Computed values

Formula; Symmetry; Functional; Remark; Result
C4Br2F6Te; C2/c; HSE06+D3; -; "min. F–1NN distance 1.307 Å; longest F bond length in the first coordination shell 1.337 Å"
CdHfF6; P4/mmm; r2SCAN; doubtful: two programs disagree under PBEsol; min. F–1NN distance 1.902 Å
AgBi2F8; C2/m; r2SCAN; -; "min. F–1NN distance 2.198 Å; longest F bond length in the first coordination shell 2.842 Å"